First-principles data

crystal & space group & case & method & remark & result \\
\hline
Σ17 (334)[1$\bar{1}$0] symmetric tilt grain boundary in diamond-structure silicon & - & - & r2SCAN & not checked against measurements & work of separation of the perfect crystal along the grain boundary planes 3.10 J/m2 \\
NiSi$_2$ & #225 & interstitial Ni (Ni$_{i}$) & RPBE & the same calculation in r2SCAN missed its lab check on diffusion in compounds & activation barrier for hopping 1.38 eV \\
amorphous phase of In-Ga-Zn-O with 2:1:1 cation stoichiometry & - & O atom (bonded to 2 In and 1 Ga; 3.12 Å from the defect) at an O vacancy (charge 0; the missing O was bonded to 3 In and 1 Ga; nearest metals In at 1.8 Å, Ga at 1.9 Å, In at 2.6 Å, In at 3.4 Å and In at 3.6 Å) & r2SCAN & not checked against measurements; a learned potential made the glass; with the core hole its sign may differ & initial-state O 1s core-level shift (CLS) from the mean O binding energy in the defect-free film -0.26 eV; initial-state O 1s core-level binding energy shift relative to the same atom in the defect-free structure -0.11 eV \\
amorphous In-Zn oxide (In:Zn = 1:3) & - & Zn atom (bonded to 5 O; 3.76 Å from the defect) at an O vacancy (charge +2; the missing O was bonded to 1 In and 3 Zn; nearest metals Zn at 1.9 Å, In at 2.6 Å, Zn at 2.7 Å, Zn at 2.7 Å and Zn at 3.1 Å) & r2SCAN & not checked against measurements; a learned potential made the glass; without the cell's charged background, about 0.2 eV higher per unit of positive charge; with the core hole its sign may differ & initial-state Zn 1s core-level shift (CLS) from the mean Zn binding energy in the defect-free film -0.59 eV; initial-state Zn 1s core-level binding energy shift relative to the same atom in the defect-free structure 0.08 eV \\
H$_2$SO$_4$-assisted SiF$_3$-NHSiH$_3$ + H2O reaction (aqueous Si–N cleavage, silicon nitride cluster model) & - & 3 more waters included explicitly, 1 mol dm⁻³ etchant with its components already associated, proceeds associatively & ωB97M-V/C-PCM//B3LYP-D4 & this method missed its lab check; the change with temperature is unreliable; rough, as its top isn't a saddle; ωB97M-V's Si-N barriers are far below those from measured etch rates & log10 of the Eyring rate constant per bond (s⁻¹) at 80 °C and 1 M preassociated etchant 4.4; log10 of the Eyring rate constant per bond (s⁻¹) at 160 °C and 1 M preassociated etchant 4.3 \\
V_O near the Al$_2$O$_3$/Al$_{0.25}$Ga$_{0.75}$N(0001) interface & - & 1.1 Å into the amorphous Al2O3 from interface 2, the N face, (000-1), of Al0.25Ga0.75N against Al2O3, total charge +1, reaction: H in the O vacancy → the vacancy + H on a nearby anion & HISS + transition-state theory with a kT/h prefactor & one path at one site in one model; not checked against measurements & lg(k$_f$/s⁻¹), ZPE-corrected, at 125 °C -16.6; lg(k$_f$/s⁻¹), ZPE-corrected, at 400 °C -4.3 \\
underdense amorphous InGaZnO$_4$ of density 5.53 g/cm³ & - & O atom (bonded to 1 In, 1 Ga and 1 Zn at 1.84 to 2.06 Å), defect-free quenched configuration #5 & HSE06 on r2SCAN geometries & such values missed their lab check; a learned potential made the glass & electric quadrupole coupling constant C_Q of the O-17 nucleus 5.16 MHz \\
gas-phase ion-pair formation e⁻ + MoCpBr2 → MoCpBr⁺ + Br⁻ + e⁻ & - & - & r2SCAN-D4//ωB97X-D3(BJ) & not checked against measurements & thermochemical threshold E$_{th}$(0 K) 6.62 eV \\
an isolated pair of neutral Pd and Hf atoms & - & lowest electronic state found, relative to the separate atoms & scalar-relativistic CCSD(T) & not checked against measurements & interatomic potential at 0.4 Å 7482.5 eV; interatomic potential at 0.45 Å 5188.3 eV; interatomic potential at 0.5 Å 3639.9 eV; interatomic potential at 0.6 Å 1934.2 eV; interatomic potential at 0.7 Å 1097.1 eV; interatomic potential at 0.8 Å 635.3 eV \\
pair of neutral Hf and Ta atoms in vacuum & - & lowest-energy state found, classical scattering from the repulsive branch, as a function of c.m. collision energy & scalar-relativistic r2SCAN & not checked against measurements & MTCS at 100 eV 4.98 Å²; MTCS at 300 eV 3.39 Å²; MTCS at 1000 eV 2.07 Å²; MTCS at 3000 eV 1.24 Å² \\
Lu$_3$Pt$_4$ & #148 & r2SCAN lattice parameters and atomic positions & PBEsol & - & G/A (ballistic) across (0001) 0.325 ×10¹⁵ S/m²; G/A (ballistic) across (10$\bar{1}$0) 0.295 ×10¹⁵ S/m²; G/A (ballistic) across (11$\bar{2}$0) 0.296 ×10¹⁵ S/m²; G/A (ballistic) across (10$\bar{1}$1) 0.322 ×10¹⁵ S/m² \\
a shorted capacitor of tetragonal (P4mm) BaTiO3 (001) between Pt(001) electrodes & - & 17 cation planes thick, ending in BaO, fcc Pt strained to fit the film, abrupt single-domain model, planes counted from the interface that the polarization points away from & r2SCAN+rVV10 & not checked against measurements & mean net Bader charge on the cations of cation layer 1 1.50 e; mean net Bader charge on the cations of cation layer 2 2.27 e; mean net Bader charge on the cations of cation layer 3 1.57 e; mean net Bader charge on the cations of cation layer 4 2.28 e; mean net Bader charge on the cations of cation layer 5 1.56 e; mean net Bader charge on the cations of cation layer 6 2.28 e \\